First-principles data

Mg_Si at the Si core of the 30° Shockley partial dislocation in silicon carbide [F-43m] (Burgers vector 1/6⟨112⟩, line along ⟨110⟩, glide plane (111), core structure: glide set, with its core atoms paired along the line, one defect per 12.3 Å of line) was studied in HSE06 on r2SCAN geometries (remark: the same calculation in r2SCAN missed its lab check in Si), where its segregation energy from the bulk (charge state -1) to the dislocation core (charge state 0), Fermi level at mid-gap, sign chosen so that positive means attraction equals 2.63 eV, its E_b to the dislocation (q = 0, E_b > 0 attractive) equals 2.94 eV and its E_b to the dislocation (q = -2, E_b > 0 attractive) equals 0.96 eV.
Within DFT-r2SCAN, V_In at the In core of the full 60° dislocation in indium phosphide [F-43m] (Burgers vector 1/2⟨110⟩, line along ⟨110⟩, glide plane (111), core structure: glide set, with a 5/7 ring and a single period, one defect per 16.7 Å of line) (remark: this method missed its lab check in Si; a neighbour fills the vacancy at the core or in the bulk) is found to have an E_b to the dislocation (q = 0, E_b > 0 attractive) of 2.27 eV.